Calculated properties

Si migration along the Si⁰-Si²⁺-O path at the Si(110)/SiO₂ interface (model H, entry 9, Si-Si bond length 2.36 Å, Si-O-Si bond angle 122°) by r2SCAN (VASP, relaxed, arrangements: 8) => formation energy with the atom's chemical potential taken in crystalline Si 2.81 eV